Calculated properties

We ran r2SCAN+D3(BJ)-ATM on SrCaMgAsP in Cmc21 (remark: doubtful: it includes the strain energy of another functional's geometry) and found that its ΔE<sub>mix</sub> vs. Cmc21 SrCaMgP<sub>2</sub> and Cmc21 SrCaMgAs<sub>2</sub> is 0.783 meV/atom.